DFT results

optB88-vdW//rev-vdW-DF2 gives the reaction CH3N(C)CH* → CH3NC* + CH* on Ru(0001) (remark: not checked against measurements) a ΔE_rxn (species adsorbed separately) of -0.76 eV.
optB88-vdW//rev-vdW-DF2 predicts that the reaction step from Al(CH3)3* and MoOCl4* to Al(CH3)3Cl* and MoOCl3* on the Mo(110) facet (remark: this method puts whole depositions too far uphill; a pose with a barely broken bond is lower) has a ΔE_rxn (species adsorbed separately) of -0.03 eV.